DFT results

Calculations on gaseous Rh(CO)(PMe3)⁺ (singlet, cation of: carbonyl(trimethylphosphine)rhodium) with ωB97X-D3(BJ) yield a Rh-C distance (center to ligand) of 1.816 Å, a Rh-P distance of 2.184 Å and a C-Rh-P angle of 87 degrees.
With ωB97X-D3(BJ), we obtain for a ligand-transfer intermediate in the gas-phase reaction Rh(CH₂CHCH₂)(CO)₂ + Si₂H₆ → RhH(CO)₂ + CH₂CHCH₂SiH₂SiH₃ (singlet, whose only reacting bonds are the old Rh-C and the new Rh-H) a Rh-C distance (bond that the reaction breaks) of 2.15 Å, a Rh-C Mayer bond order (bond that the reaction breaks) of 1.53, a Si-H distance (bond that the reaction breaks) of 2.28 Å, a Si-H Mayer bond order (bond that the reaction breaks) of 0.13, a Rh-H distance (bond that the reaction forms) of 1.58 Å and a Rh-H Mayer bond order (bond that the reaction forms) of 0.76.
With ωB97X-D3(BJ), we obtain for the transition state of the gas-phase ligand exchange Rh(CH2CHCH2)3 + SiH3N(CH3)2 → Rh(CH2CHCH2)2(N(CH3)2) + SiH3CH2CHCH2 (singlet path, step 1 of 2) a Rh-C distance (bond that the reaction breaks) of 2.30 Å, a Rh-C Mayer bond order (bond that the reaction breaks) of 0.74, a Si-N distance (bond that the reaction breaks) of 1.86 Å, a Si-N Mayer bond order (bond that the reaction breaks) of 0.72, a Rh-N distance (bond that the reaction forms) of 2.27 Å and a Rh-N Mayer bond order (bond that the reaction forms) of 0.29.
Calculations on the gas-phase silylation Rh(EtCp)(chd) + SiH4 → Rh(SiH3)(chd) + EtCpH (EtCpH: 1-ethylcyclopentadiene, chd: 1,3-cyclohexadiene) with ωB97X-D3(BJ) yield a Rh-C distance (reacting bond in the first reactant) of 2.21 Å, a Rh-C Mayer bond order (reacting bond in the first reactant) of 1.84, a Hirshfeld charge on the Rh in the first reactant of 0.33 e, a H-Si distance (reacting bond in the second reactant) of 1.48 Å and a H-Si Mayer bond order (reacting bond in the second reactant) of 0.96.
With ωB97X-D3(BJ), we obtain for the gas-phase Rh(CH₂CHCH₂)₃ + Si₂H₆ silylation product complex before separation into Rh(CH₂CHCH₂)₂(SiH₃) and SiH₃CH₂CHCH₂ (singlet) a Rh-C distance (bond that the reaction breaks) of 2.22 Å, a Rh-C Mayer bond order (bond that the reaction breaks) of 1.03, a Si-Si distance (bond that the reaction breaks) of 3.96 Å, a Si-Si Mayer bond order (bond that the reaction breaks) of 0.00, a Rh-Si distance (bond that the reaction forms) of 2.33 Å and a Rh-Si Mayer bond order (bond that the reaction forms) of 0.83.
With ωB97X-D3(BJ), we obtain for the product complex of the gas-phase ligand exchange Rh(C2H4)2Cp + AlH3 → RhH(C2H4)2 + AlH2Cp (singlet) a Rh-C distance (bond that the reaction breaks) of 3.27 Å, a Rh-C Mayer bond order (bond that the reaction breaks) of 0.07, a Al-H distance (bond that the reaction breaks) of 1.82 Å, a Al-H Mayer bond order (bond that the reaction breaks) of 0.45, a Rh-H distance (bond that the reaction forms) of 1.66 Å and a Rh-H Mayer bond order (bond that the reaction forms) of 0.50.
With ωB97X-D3(BJ), we obtain for gaseous Rh(CO)(NO)⁺ (doublet, cation of: carbonyl(nitrosyl)rhodium) a Rh-C distance of 1.988 Å, a Rh-N distance of 1.865 Å and a C-Rh-N angle of 115 degrees.
With ωB97X-D3(BJ), we obtain for the TS of the ligand exchange Rh(CH₂CHCH₂)₃(g) + SiH₂Cl₂(g) → RhH(CH₂CHCH₂)₂(g) + SiHCl₂CH₂CHCH₂(g) (singlet path) a Rh-C distance (breaking bond) of 2.35 Å, a Rh-C Mayer bond order (breaking bond) of 0.36, a Si-H distance (breaking bond) of 1.78 Å, a Si-H Mayer bond order (breaking bond) of 0.37, a Rh-H distance (forming bond) of 1.59 Å and a Rh-H Mayer bond order (forming bond) of 0.52.
Calculations on a ligand-transfer intermediate in the gas-phase reaction Rh(CH₂CHCH₂)₃ + AlI₃ → Rh(CH₂CHCH₂)₂I + Al(CH₂CHCH₂)I₂ (singlet, with both the old and the new bonds) with ωB97X-D3(BJ) yield a Rh-C distance (bond that the reaction breaks) of 2.35 Å, a Rh-C Mayer bond order (bond that the reaction breaks) of 0.73, a Al-I distance (bond that the reaction breaks) of 2.59 Å, a Al-I Mayer bond order (bond that the reaction breaks) of 0.72, a Rh-I distance (bond that the reaction forms) of 2.68 Å and a Rh-I Mayer bond order (bond that the reaction forms) of 0.61.
Calculations on gaseous Rh(CO)(PH3)⁻ (singlet, anion of: carbonyl(phosphine)rhodium) with ωB97X-D3(BJ) yield a Rh-C distance of 1.813 Å, a Rh-P distance of 2.160 Å and a C-Rh-P angle of 124 degrees.
Calculations on an intermediate of the gas-phase ligand exchange Rh(CH2CHCHCH2)Cp + AlCl3 → Rh(CH2CHCHCH2)Cl + AlCpCl2 (singlet, with both the old and the new bonds) with ωB97X-D3(BJ) yield a Rh-C distance (bond that the reaction breaks) of 2.33 Å, a Rh-C Mayer bond order (bond that the reaction breaks) of 0.77, a Al-Cl distance (bond that the reaction breaks) of 2.20 Å, a Al-Cl Mayer bond order (bond that the reaction breaks) of 0.74, a Rh-Cl distance (bond that the reaction forms) of 2.42 Å and a Rh-Cl Mayer bond order (bond that the reaction forms) of 0.51.
Calculations on the transition state of the gas-phase protolysis Rh(C2H4)2Cp + HI → Rh(C2H4)2I + CpH (singlet path) with ωB97X-D3(BJ) yield a Rh-C distance (breaking bond) of 2.20 Å, a Rh-C Mayer bond order (breaking bond) of 1.90, a H-I distance (breaking bond) of 2.20 Å, a H-I Mayer bond order (breaking bond) of 0.39, a Rh-I distance (forming bond) of 3.88 Å and a Rh-I Mayer bond order (forming bond) of 0.10.
Calculations on the reactant complex of the gas-phase ligand exchange Rh(CH2CHCH2)3 + Al(CH3)2Cl → Rh(CH2CHCH2)2Cl + Al(CH2CHCH2)(CH3)2 (singlet) with ωB97X-D3(BJ) yield a Rh-C distance (bond that the reaction breaks) of 2.18 Å, a Rh-C Mayer bond order (bond that the reaction breaks) of 1.79, a Al-Cl distance (bond that the reaction breaks) of 2.19 Å, a Al-Cl Mayer bond order (bond that the reaction breaks) of 0.96, a Rh-Cl distance (bond that the reaction forms) of 3.92 Å and a Rh-Cl Mayer bond order (bond that the reaction forms) of 0.00.